Calculations on FeCu4S5 (space group I-4, No. 82) with DFT (LDA) yield a density of states within about 0.2 eV of the Fermi energy of 0.670 states/eV per atom, a near-EF spin polarization of 27.87 % and a maximum atom-resolved spin moment of 2.617 μB. With r²SCAN+rVV10, we obtain for MoSnSSe3 (space group Cm, No. 8) a formation energy of -0.4 eV/atom. With GAM, we obtain for Sr2Cu2MgO2Se2 (space group I4/mmm, No. 139) an electron effective mass of 0.18 m_0. Calculations on Cu7In (space group Fm-3m) with DFT (r2SCAN) yield a cell volume per atom of 13 A^3/atom. With DFT (r2SCAN), we obtain for InTe (indium(II) telluride) (space group C2/m, No. 12) a harmonic average of the effective mass of holes over crystal directions of 0.344 m_0. Experimentally, InTe (tetragonal, I4/mcm) has a hole mass of 0.26 m_e. With DFT (LDA), we obtain for Co2Sn3 (space group C2/m, No. 12) a density of states within about 0.4 eV of the Fermi energy of 0.701 states/eV per atom. With DFT (r2SCAN), we obtain for Ba2HgAs2 (space group Cmc2_1, No. 36) (-2.4% equibiaxial strain in (001), other strain components zero) an average in-plane normal stress (+ tensile, − compressive) of -2.549 GPa. Calculations on Ti5Cu4Pt (space group P4/mmm, No. 123) with DFT-PBEsol yield a formation energy of -0.2 eV/atom. With vdW-DF, we obtain for ZrSnSe4 (space group P2/m, No. 10) (remark: doubtful: it includes the strain energy of another functional's geometry) a formation energy of -0.8 eV/atom. With hybrid DFT (HSE06), we obtain for HfVSi (space group P4/nmm, No. 129) a density of states within about 0.2 eV of the Fermi energy of 0.283 states/eV per atom. With r²SCAN+D3(BJ), we obtain for As2S2Se (space group R-3m, No. 166) (using the Sc2S2Se cell parameters) a bulk elastic modulus of 30 GPa. Calculations on CrPt3Se8 (space group C2/m, No. 12) with PBEsol+SOC yield a magnetization M of 0.2 Bohr magnetons per atom.